Fe2IrRh6Ti3 [C2/m] by PET-OMat-S (machine-learned potential) => compression modulus 163 GPa
AlNbRu4 [F-43m] by MS-PBEl => volume per atom 15 A^3/atom
HfMg2N4Ti [P-1], atomic ordering with P-1 symmetry by DFT-PBEsol (remark: doubtful: the cells may differ in a second way, such as a distortion that only some of them made, so their differences needn't come from the stated change) => calculated band gap E_g 0.6 eV
Cd2SSe [Pmmn] by DFT-PBEsol (remark: doubtful: it relaxed to a cell whose proportions differ from the given one's by over 8%) => DOS near E_F (about ±0.4 eV) 0.263 states/eV per atom, energy relative to the I41/amd ordering -1.950 meV atom⁻¹
MgPb5Se3Te3 [P3m1], biaxially strained by -1.5% in the (11-20) plane by hybrid DFT (HSE06) => lattice constant a 4.362 angstrom, length of lattice vector c 21.41 angstrom, D_calc 7.796 g/cm^3, ⟨d_NN⟩ 3.028 angstrom, minimum first-shell distance around Pb 3.035 angstrom, longest center-to-vertex distance in the Pb coordination polyhedron 3.218 angstrom
VMoPd10 [C2/m] by DFT-PBEsol => heat of formation -0.2 eV atom⁻¹
Bi2In7 [P-31m] by PET-MAD-S 1.6 (machine-learned potential) => single-crystal elastic constant C11 47.55 GPa, single-crystal elastic constant C12 41.03 GPa, single-crystal elastic constant C13 36.64 GPa, single-crystal elastic constant C33 50.72 GPa, single-crystal elastic constant C44 0.70 GPa
BaBiO6Sb [P312], at the lattice parameters of BaBiAsO6 by DFT (r2SCAN) => Debye temperature Θ_D from the average sound velocity 316.5 K
O8PbSn3 [Pm] by CAM-B3LYP => calculated band gap E_g 4.7 eV
InPd4NiSn2 [Amm2] by DFT-PBEsol => heat of formation -0.4 eV atom⁻¹
NbO5Ta [Cm] by hybrid DFT (HSE06) => minimum first-shell distance around O 1.822 angstrom, longest center-to-vertex distance in the O coordination polyhedron 2.085 angstrom
Y2CuAgSe4 [C2/m], C2/m order with 100% unlike pairs by DFT-PBEsol => heat of formation -1.2 eV atom⁻¹